Computed values

Crystal & Functional & Result \\
\hline
Σ11(332) grain boundary in Mo with a vacancy at the loose site in a 2-fold supercell & PET-MAD (a learned potential) & E$_{seg}$ per defect -0.271 eV; excess volume V$_{ex}$ 0.378 Å \\
silicon-substituted Σ5(210) grain boundary in rhodium (roomy site) & PET-MAD (a learned potential) & E$_{seg}$ per defect -1.63 eV; grain-boundary energy γ$_{GB}$ -0.249 J m-2; excess volume V$_{ex}$ 0.896 Å \\